crystal  case  functional  remark  logarithm of the equilibrium constant (log_10 K) at 25 °C
addition of C3H4O4 to [As(C3H2O4)(OH)4]⁻ in water to give [As(C3H3O4)2(OH)4]⁻  ligand, in any protonation state: malonate  PBE0-D3(BJ)/SMD//B3LYP-D4 with 12 explicit outer waters  not checked against measurements, and ωB97M-V/SMD's mean absolute error on binding constants is 2.5 log units  -3.6
aqueous ligand substitution [TaF(OH)5]⁻ + HF → [TaOF2(OH)2(H2O)]⁻ + H2O  -  DLPNO-CCSD(T)/CBS//B3LYP-D4 plus ωB97M-V/SMD solvation with no outer waters  not checked against measurements, and ωB97M-V/SMD's mean absolute error on binding constants is 9.3 log units  13.9
aqueous-phase addition reaction [WO4]²⁻ + C6H6O → [WO3(C6H5O)(OH)]²⁻  ligand, in any protonation state: phenolate  PBE0-D3(BJ)/SMD//B3LYP-D4 with no outer waters  not checked against measurements, and ωB97M-V/SMD's mean absolute error on binding constants is 9.3 log units  -6.2
the aqueous equilibrium [TaO(C2H4NO2)(OH)3]⁻ + C2H5NO2 ⇌ [TaO(C2H4NO2)2(OH)2]⁻ + H2O  ligand, in any protonation state: glycinate  r2SCAN-D4/SMD//B3LYP-D4 with 12 explicit outer waters  not checked against measurements, and ωB97M-V/SMD's mean absolute error on binding constants is 2.5 log units  -0.3